Calculated properties

Compound, Case, Theory, Remark, Result
bare TiN(100), "reaction RuCp2 → C10H9Ru* + H* (by C-H scission, on the surface's metal atoms; RuCp2 = bis(cyclopentadienyl)ruthenium) at a full inhibitor layer of bis(dimethylamino)dimethylsilane (bound by SiMe2(NMe2)2 → SiC4H12N* + C2H6N*; 1.1 per nm²), less one molecule per cell,, 1.78 nm² cell, gas at 10 Pa", transition-state theory on optB88-vdW//r²SCAN+rVV10, not checked against measurements; an unconfirmed saddle; other bonds change too; with estimated vibrations, log10 of the reverse rate constant in s⁻¹ (250 °C) 9.6
bare Ru(0001), "reaction [C4H6O]H* + RuO4 → [C4H6O]ORuO2(OH)* at a full inhibitor layer of butanal (bound by butanal → C4H7O* + ½ H2; 3.8 per nm²), 1.57 nm² cell, gas at 10 Pa", transition-state theory on rev-vdW-DF2//r²SCAN+rVV10, not checked against measurements; its electronic state is in doubt; with estimated vibrations, log10 of the reverse rate constant in s⁻¹ (250 °C) -2.5; log10 of the reaction probability per collision (250 °C) -1.5
bare W(110), "reaction SiH2(NEt2)2 → SiH(NEt2)2* + H* (SiH2(NEt2)2 = bis(diethylamino)silane) at a full inhibitor layer of aniline (bound by aniline → C6H6N* + ½ H2; 2.0 per nm²), 1.48 nm² cell, gas at 10 Pa", transition-state theory on rev-vdW-DF2//r²SCAN+rVV10, "not checked against measurements; from a constrained structure, not a true saddle; with estimated vibrations", log10 of the reverse rate constant in s⁻¹ (250 °C) 10.3; log10 of the reaction probability per collision (250 °C) 0.0
bare Mo(110), "reaction CF3COOH → C2OF3* + O* + H* (in which further bonds part too), 1.12 nm² cell, gas at 10 Pa", transition-state theory on optB88-vdW//r²SCAN+rVV10, r2SCAN+rVV10 missed its lab check on sticking probabilities; other bonds change too, log10 of the reverse rate constant in s⁻¹ (250 °C) -17.8